Computed values

1. Be1 F5 Li3 [P4/nmm, tetragonal]: r2SCAN cell volume per atom 9.2 Å³/atom
2. Cs3Ag3P2 [P63/mmc]: r2SCAN calculated band gap 1.46 eV
3. Bi1 Cu2 O4 [I4_1/a, tetragonal]: r2SCAN magnetic moment per atom 0.00 μB/atom
4. CoReO4 [Immm]: r2SCAN+U+rVV10 magnetic moment per atom 0.00 μB/atom